rVV10 gives a neutral As-on-Bi antisite (3-fold site) in Bi4As2S3 (P-3m1) (36-atom cell) a calculated maximum gap around the Fermi energy of 0.480 eV and a calculated HOMO-LUMO gap of 0.480 eV.
r²SCAN gives ZnN6 (C2, #5) a unit cell dimension a of 10.98 Å, a cell parameter along the b axis of 5.632 Å and a cell parameter along the c axis of 7.183 Å.
optB88-vdW gives a Nb2RuAl3(10-10) slab (P63/mmc, #194) (film 4.5 angstroms in thickness) a work function Φ of 3.75 eV.
HSE gives VPdNi4 (F-43m, #216) a DOS near EF (about ±0.4 eV) of 0.558 states/eV per atom.
LDA predicts that TiAu4 (I4/m, #87) has a DOS near EF (about ±0.2 eV) of 0.714 states/eV per atom.
r²SCAN predicts that TaSe4 (P4/mcc, #124) has a unit cell dimension a of 5.968 Å, a cell parameter along the c axis of 6.432 Å, a density ρ of 7.202 g/cm3, a mean NN distance of 2.574 Å and a closest atom–atom distance of 2.548 Å.
r²SCAN gives a RhSbS(001) slab (P213, #198) (film 6.0 angstroms in thickness) a VBM depth below vacuum of 5.01 eV.
PET-OMat-S (machine-learned potential) predicts that Ir substituting for Pb in beta-PbO (Pbcm) (1 in 16) (remark: doubtful: it includes the strain energy of another functional's geometry) has a ΔE_sub of 3.43 eV.
r²SCAN gives a vanadium dioxide(110) slab (Cmcm, #63) (film 4.7 angstroms in thickness) a VBM depth below vacuum of 6.21 eV.
N12 gives Ba2Hg (I4/mmm) a DOS near EF (about ±0.4 eV) of 0.995 states/eV per atom.
r²SCAN gives indium on the zinc site (site 4 of 4) in Mg4Zn4S5Se3 (P3m1, #156) (substitution level 1/12) (remark: doubtful) a ΔE_sub of 1.81 eV.
rVV10 predicts that a sheet of Re2SSe3 (P-1) (2 layers) has an electron affinity χ of 4.26 eV.
r2SCAN+D3(BJ)-ATM gives TiVAl2 (I4/mmm) a V/N of 14.8 Å³ per atom.
HISS predicts that a Zr2Ni3Sn2(11-20) slab (R3m, #160) (film 4.3 angstroms in thickness) has a DOS near EF (about ±0.2 eV) of 0.732 states/eV per atom.
r²SCAN predicts that Ba6Mg6In4GaGe (P-62m, #189) (remark: doubtful: it relaxed to a cell whose proportions differ from the given one's by over 8%) has an elastic modulus C33 of 44.34 GPa, an elastic modulus C44 of 26.55 GPa, a Γ-point frequency of the computational cell's topmost phonon branch of 189.5 cm^-1, a mixing enthalpy with respect to P-62m Ba3Mg3In2Ga and P-62m Ba3Mg3In2Ge of -1.368 meV atom⁻¹, a ν (Hill average) of 0.297 and an aggregate compressional wave velocity VP of 3.218 km/s.
HISS gives bromine on the oxygen site (site 4 of 8) in silicon dioxide (C2/m, #12) (substitution level 1/24) a calculated HOMO-LUMO gap of 2.780 eV, a net μ_spin per cell of 1 Bohr magnetons and a max. atomic spin moment ms of 0.276 Bohr magnetons.